Compound; Symmetry; System; Method; Remark; Result
tetragonal GeSnC; #109; -; r²SCAN; -; electronic DOS in a window of about ±0.4 eV centered on the Fermi energy 0.328 states/eV per atom
tetragonal GaAuCu2Se4; #121; -; HSE06; -; electronic DOS in a window of about ±0.4 eV centered on the Fermi energy 0.467 states/eV per atom
orthorhombic Bi2InAuCuAg; #25; 1 + 1 superlattice; SCAN; -; electronic DOS in a window of about ±0.4 eV centered on the Fermi energy 0.348 states/eV per atom
Hf2ZnN; R-3m; -; MS0; -; electronic DOS in a window of about ±0.4 eV centered on the Fermi energy 0.384 states/eV per atom
monoclinic ZrHfMg; #10; 1 + 1 superlattice; MS-B86bl; -; electronic DOS in a window of about ±0.4 eV centered on the Fermi energy 0.708 states/eV per atom
orthorhombic TiZrGe2; #51; -; LDA; -; electronic DOS in a window of about ±0.4 eV centered on the Fermi energy 0.544 states/eV per atom
monoclinic Pt6PdCoSi4; #6; -; GGA-PBEsol; -; electronic DOS in a window of about ±0.4 eV centered on the Fermi energy 0.345 states/eV per atom
tetragonal InAuHf2; #139; -; GGA-PBEsol; -; electronic DOS in a window of about ±0.4 eV centered on the Fermi energy 0.834 states/eV per atom
Ti2SiGe; P21/c; 2 + 2 superlattice; GGA-PBEsol; -; electronic DOS in a window of about ±0.4 eV centered on the Fermi energy 0.416 states/eV per atom
tetragonal GaAlCr4; #123; 1 + 1 superlattice; r²SCAN+SOC; doubtful; "electronic DOS in a window of about ±0.4 eV centered on the Fermi energy 0.860 states/eV per atom; largest local spin magnetic moment μ_spin 0.460 Bohr magnetons; maximum on-site orbital magnetic moment (absolute value) 0.003 Bohr magnetons"
trigonal Sn2Ti4CP; #164; 1 + 1 superlattice; r²SCAN; -; electronic DOS in a window of about ±0.4 eV centered on the Fermi energy 0.567 states/eV per atom
Sc2Ir4SnGe; P4/mmm; 1 + 1 superlattice; SCAN; -; electronic DOS in a window of about ±0.4 eV centered on the Fermi energy 0.232 states/eV per atom